Computed values

- interstitial H near the interface of amorphous HfO2 on monolayer MoS2, 0.2 Å into the amorphous HfO2 from interface 1, bonded to 1 O at charge +1, bonded to 1 Hf at charge -1: HSE06+D3(BJ) (remark: one site in one model; one charge is only metastable; this method missed its lab check) (+1/-1) charge transition level above the VBM of monolayer MoS$_{2}$ 2.72 eV, transition level below conduction band of monolayer MoS2 (+1/-1) -0.60 eV, (+1/-1) charge transition level above the VBM of amorphous HfO$_{2}$ 3.54 eV, E$_{CBM}$(a-HfO$_{2}$) − ε(+1/-1) 2.01 eV
- S vacancy with added 2 F near the interface of amorphous SiO2 on monolayer MoS2, 1.5 Å into the monolayer MoS2 from interface 1: TASK (remark: one site in one model; one charge is only metastable; a nearby site is lower; a lower state of another sort isn't counted; the same calculation in HSE06 missed its lab check) (+2/0) charge transition level above the VBM of monolayer MoS$_{2}$ -0.24 eV, (+1/0) charge transition level above the VBM of monolayer MoS$_{2}$ -0.55 eV